Computed values

amorphous InGaZnO4, Ga atom (with a share of the trapped electrons; neighbours O at 1.91 and 1.98 Å; nearest metal Zn at 2.57 Å; 2.39 Å from the defect) at an O vacancy holding one H (charge -1; as H on metal; the missing O was bonded to 3 In and 1 Ga; nearest metals In at 2.1 Å, In at 2.3 Å, Ga at 2.4 Å, In at 2.6 Å and Ga at 3.7 Å) by r2SCAN (remark: such values missed their lab check; a learned potential made the glass; metals trap two of the electrons, and in HSE06 such forms are almost never as stable as charge +1; the sign means little, as η is near 1) -> C_Q (e²qQ/h) of ⁷¹Ga -40.4 MHz, ηQ 0.94